Simulation summary

Within PET-OMAD-S (machine-learned potential), La<sub>3</sub>ZrIr<sub>2</sub>Rh<sub>2</sub> (space group #99) is found to have a polycrystalline shear modulus in the Voigt-Reuss-Hill approximation of 7.21 GPa, a modulus of elasticity (Hill average) of 21.18 GPa, an elastic modulus C<sub>11</sub> of 111.3 GPa, an elastic modulus C<sub>12</sub> of 110.3 GPa, an elastic modulus C<sub>13</sub> of 99.50 GPa and an elastic modulus C<sub>33</sub> of 177.7 GPa.
Sr<sub>3</sub>GeS (space group #221) was studied in MACE-MPA-0 (machine-learned potential), where its polycrystalline shear modulus in the Voigt-Reuss-Hill approximation equals 15.69 GPa, its modulus of elasticity (Hill average) equals 37.91 GPa, its elastic modulus C<sub>11</sub> equals 59.23 GPa, its elastic modulus C<sub>12</sub> equals 2.79 GPa, its elastic modulus C<sub>44</sub> equals 10.37 GPa and its Poisson's ratio from the Hill-averaged bulk and shear moduli equals 0.208.